{"formula": "Si", "sg": "Fd3̄m, cubic", "case": "interstitial Mg at the perfect 60° dislocation, Burgers vector 1/2⟨110⟩, line along ⟨110⟩, glide plane (111), core structure: glide set, with a 5/7 ring and its core atoms paired along the line, one defect per 15.4 Å of line", "xc": "dielectric-dependent r2SCAN hybrid on r2SCAN geometries", "remark": "the same calculation in r2SCAN missed its lab check", "E_b to the dislocation (E_b > 0 attractive), E_F at midgap, q_core = 0, q_bulk = +2 [eV]": 1.38}
{"formula": "GaAs", "sg": "F-43m", "case": "Ni on Ga's site at the As core of the 30° Shockley partial, Burgers vector 1/6⟨112⟩, line along ⟨110⟩, glide plane (111), core structure: glide set, with its core atoms paired along the line, one defect per 16.0 Å of line", "xc": "HSE06 on r2SCAN geometries", "remark": "the same calculation in r2SCAN missed its lab check in Si; includes the potential of a charged line, which depends on the cell", "E_b to the dislocation (E_b > 0 attractive), E_F − E_VBM = 0.12 eV [eV]": 0.64, "E_b to the dislocation (E_b > 0 attractive), E_F − E_VBM = 0.93 eV [eV]": 0.64}
{"formula": "SiC", "sg": "F4̄3m, cubic", "case": "N on C's site at the perfect screw dislocation, Burgers vector 1/2⟨110⟩, line along ⟨110⟩, core structure: glide set, reconstructed with a double period, one defect per 12.3 Å of line", "xc": "dielectric-dependent r2SCAN hybrid on r2SCAN geometries", "remark": "the same calculation in r2SCAN missed its lab check in Si; for the charge and state that HSE06 prefers", "defect–dislocation interaction energy at defect charge q = +1, with attraction counted as positive [eV]": 0.36}
{"formula": "InP", "sg": "F4̄3m, cubic", "case": "Bi on P's site at the In core of the 30° Shockley partial, Burgers vector 1/6⟨112⟩, line along ⟨110⟩, glide plane (111), core structure: glide set, with its core atoms paired along the line, one defect per 16.7 Å of line", "xc": "r²SCAN", "remark": "this method missed its lab check in Si", "defect–dislocation interaction energy at defect charge q = 0, with attraction counted as positive [eV]": 0.43}
{"formula": "AlN", "sg": "P6₃mc, hexagonal", "case": "Cr on Al's site at the threading mixed (a+c) dislocation, 1/3⟨11-23⟩(11̄00) slip system, dislocation line along [0001], lowest-energy core configuration found, 1 defect per 10.0 Å of dislocation length", "xc": "r²SCAN", "remark": "this method missed its lab check in Si; may not be converged with the cell's size", "E_b to the dislocation (E_b > 0 attractive), E_F − E_VBM = 0.9 eV [eV]": 1.04, "E_b to the dislocation (E_b > 0 attractive), E_F − E_VBM = 3.58 eV [eV]": 2.13}